DFT results

SnTaTi2(130) (Cmcm, no. 63)
functional: DFT (r2SCAN)
E_surf: 1.97 J/m2